Simulation summary

Within r2SCAN+rVV10, (Na, Ta) co-substituted perovskite CaTiO3 (2 Na on Ca sites and 2 Ta on Ti sites per 8 formula units) (one SQS supercell, lattice and ions fully relaxed) (remark: not checked against measurements; the perovskite cell's tilts and polarity may come from its cation order) is found to have a relative energy ΔE referenced to 0.75 perovskite CaTiO3 and 0.25 perovskite NaTaO3 of 39.4 meV per formula unit.